Computed values

Formula & Symmetry & Method & Result \\
\hline
orthorhombic Mn$_{5}$V$_{3}$Zr$_{4}$ & Amm2, No. 38 & r²SCAN & mean Bader charge (Zr) 1.13 e; mean Bader charge (V) -0.07 e; mean Bader charge (Mn) -0.86 e \\
monoclinic NaAgN$_{2}$O$_{6}$ & C2/c, No. 15 & r2SCAN shifted to the HSE06 gap & refractive index at 589 nm (at 27° from c) 1.47; refractive index at 589 nm (along b) 1.83; refractive index at 589 nm (at 41° from a) 1.86 \\
cubic CuCaSr$_{3}$ & Pm$\bar{3}$m, No. 221 & r²SCAN & magnetisation 0.012 T; spin polarisation at Fermi level -3 % \\
tetragonal Al$_{4}$PtCa$_{2}$Ge$_{2}$ & I4/mmm, No. 139 & r²SCAN & colour CIELAB (L*) 75; colour CIELAB (a*) -1; colour CIELAB (b*) -4; colour CIELAB (C*) 4 \\
monoclinic AgO$_{2}$F$_{2}$ & C2/m, No. 12 & r2SCAN+rVV10 & hole mass (at 3° from a) 2.9 m_e; hole mass (at 3° from the normal to the ab plane) 7.9 m_e; hole mass (along b) 12 m_e \\
tetragonal Fe$_{3}$LaBa$_{2}$O$_{8}$ & P4/mmm, No. 123 & r2SCAN+U & electrons per atom (filled shells, Ba 5p) 5.9; band centre from the valence band top (filled shells, Ba 5p) -11.34 eV; electrons per atom (filled shells, La 5d) 1.2; band centre from the valence band top (filled shells, La 5d) -3.92 eV; electrons per atom (filled shells, La 4f) 0.2; band centre from the valence band top (filled shells, La 4f) -2.71 eV \\
tetragonal Sn$_{4}$GaNi$_{3}$La$_{2}$ & P$\bar{4}$m2, No. 115 & r²SCAN & quadrupole coupling size (Ga) 22.0 MHz; highest NQR line (Ga) 11.0 MHz \\
orthorhombic RhMnGe & Ima2, No. 46 & r²SCAN & bulk modulus 155 GPa \\